Computed values

Calculations on Sc6MnNi in Amm2 with r²SCAN yield a density of 3.76 g/cm3, an E_hull (compound itself excluded from the hull) of 27 meV per atom, an atomization energy per atom of 4.13 eV atom⁻¹ and a density of states at the Fermi energy of 1.00 per eV per atom.
With r²SCAN+rVV10, we obtain for ScAl₄Bi₄ in Pm, #6 a volume per atom of 25.6 Å^3/atom.
Calculations on Mn₃Zn in Pmmn, #59 with r²SCAN yield a modulus of rigidity (G) of 56 GPa and an elastic modulus of 137 GPa.
With r²SCAN, we obtain for a (011)-oriented surface of Co₂Be in Pnma, #62 an E_surf of 2.38 J/m^2.
Calculations on NiZnP in F4̄3m, #216 with r²SCAN+rVV10 yield a magnetic moment of 0.00 μB per atom.
With r²SCAN, we obtain for Cu₂ZnO₂ in Pna2₁, #33 a density of 6.19 g/cm3, an E_hull (compound itself excluded from the hull) of 84 meV per atom and an atomization energy per atom of 3.87 eV atom⁻¹.
Calculations on InNbTe₃ in P1̄, #2 with r²SCAN+rVV10 yield an E_form of -0.37 eV atom⁻¹.
With r²SCAN+DMFT at 600 K with a fixed double counting, paramagnetic, we obtain for Ta₇MnC₈ in Fm3̄m, #225 (double counting: fixed, bands: r2scan, kelvin: 600) a paramagnetic DMFT band gap of 0.0 eV, a correlation-induced mass enhancement calculated with DMFT of 1.11, a DMFT electronic specific heat coefficient per formula unit of 12.0 mJ/(mol K²), a DMFT local moment m_loc on long timescales of 0.29 μB and an instantaneous on-site magnetic moment m_inst (DMFT) of 1.79 μB.
Calculations on a (101̄2)-oriented surface of ZrTiVMn₃ in P6₃mc, #186 (nonmagnetic calculation) with GGA-PBEsol yield an E_surf of 3.01 J/m^2.
Calculations on a (0001)-oriented surface of Zr₂Nb₅WFe₁₁ in P6̄m2, #187 with r²SCAN yield an E_surf of 2.46 J/m^2.
With HSE06+D3, we obtain for Fe₂PdS₄ in P2₁/c, #14 a calculated smallest direct gap of 2.32 eV and a density of 4.35 g/cm3.
Calculations on Ni₃(PO₄)₂ in Cmce, #64 with r²SCAN+U (remark: the magnetic order is undecided) yield a maximum atomic magnetic moment μ_max of 1.72 μB, a saturation magnetisation μ_0M_s of 0.19 T and an energy of the lowest non-ferromagnetic order relative to the ferromagnetic state of -3 meV per magnetic atom.
Calculations on CoNi₂ in P3̄m1, #164 (double counting: fixed, kelvin: 600) with PBEsol+DMFT at 600 K with a fixed double counting yield a proportion of states on the magnetic ions at the poorer edge of the DMFT band gap, defined as 0 if the gap is absent or set by a broad band of 0.00 %.
With r²SCAN, we obtain for Ag₂HfTiO₅ in P1, #1 a density of 7.12 g/cm3, an E_hull (compound itself excluded from the hull) of 40 meV per atom and an atomization energy per atom of 5.83 eV atom⁻¹.
With HSE06, we obtain for K₃SrV₃O₃H₉F₂₃ in P3, #143 a volume per atom of 15.2 Å^3/atom.
With PBEsol+DMFT at 600 K with J = 1 eV and a fixed double counting, paramagnetic, we obtain for V3Mn in R-3m (j: 1.0, double counting: fixed, bands: pbesol, kelvin: 600) a paramagnetic DMFT band gap of 0.0 eV, a correlation-induced mass enhancement calculated with DMFT of 1.71, a DMFT electronic specific heat coefficient per formula unit of 15.5 mJ/(mol K²), a maximum persistent local magnetic moment along one axis in the paramagnetic state (DMFT) of 0.76 μB and a maximum root-mean-square z component of the instantaneous local moment in DMFT of 2.35 μB.
Calculations on TlAgCd6O8 in Fm-3m with r²SCAN yield a modulus of rigidity (G) of 39 GPa and an elastic modulus of 108 GPa.
Calculations on Ni₃AlSi₂ in P6/mmm, #191 with r²SCAN yield a bulk modulus K of 176 GPa.
With HSE06, we obtain for La₂Tc₃O₉ in Imma, #74 a magnetic moment of 0.00 μB per atom.
With r²SCAN, we obtain for Ag2(NO3)F in P-6m2 a density of 4.94 g/cm3, an E_hull (compound itself excluded from the hull) of 127 meV per atom and an atomization energy per atom of 3.27 eV atom⁻¹.
With r²SCAN, we obtain for Ba3IrO5 in Pnma an E_form of -2.17 eV atom⁻¹.
With r²SCAN, we obtain for Cr₄Si₃ in R3̄, #148 a maximum atomic magnetic moment μ_max of 2.42 μB, a saturation magnetisation μ_0M_s of 0.76 T and a Fermi-level spin polarization magnitude of 68 %.
With r²SCAN+rVV10, we obtain for a (112̄0)-oriented surface of Sc(H₂PO₄)₃ in R3c, #161 an ionization potential (IP) of 7.53 eV.
With r²SCAN, we obtain for Dy₂PdGeO₆ in P1̄, #2 a density of 8.42 g/cm3 and an E_hull (compound itself excluded from the hull) of 63 meV per atom.
Calculations on Mn₅AgGe₄ in Pbcm, #57 with r²SCAN (remark: the magnetic order is undecided) yield a magnetic moment of 1.55 μB per atom.
With r²SCAN, we obtain for a (101̄2)-oriented surface of BaSrGe₄ in P3̄m1, #164 a workfunction of 3.19 eV.
With G0W0 from r²SCAN, we obtain for Li₃NbO₄ in P4₁22, #91 a calculated Eg,dir − Eg (G0W0, no excitonic effects) of 0.11 eV.
With r²SCAN+rVV10, we obtain for NH₄CrCl₃ in Cc, #9 a volume per atom of 14.1 Å^3/atom.
With PBEsol+DMFT at 600 K with a fixed double counting, we obtain for CoNi3Si8 in Pm-3m a proportion of states on the magnetic ions at the poorer edge of the DMFT band gap, defined as 0 if the gap is absent or set by a broad band of 0.00 %.
Calculations on a (310)-oriented surface of Fe₅BeB₂ in I4/mcm, #140 with r²SCAN yield a workfunction of 4.50 eV.
Calculations on Pt8ReO4(PO4)(SO4)6 in P-4 with HSE06 yield a calculated band gap with SOC of 1.90 eV.
Calculations on Bi3InTe6 in Pm with r²SCAN+rVV10 yield an E_form of -0.29 eV atom⁻¹.